Calculations on orthorhombic In2WO6 (Pnnm) with r2SCAN yield a mean electron effective mass of 0.98 m_e.
With r2SCAN+U+rVV10, we obtain for triclinic KCu2MoBr8 (P-1) a mean electron effective mass of 6.20 m_e.
Calculations on orthorhombic Rb2Pd(NO2)2Cl2 (Cmce) with r2SCAN yield a mean electron effective mass of 2.50 m_e.
Calculations on orthorhombic SrBeZr2N4 (Cmcm) with r2SCAN yield a mean electron effective mass of 0.38 m_e.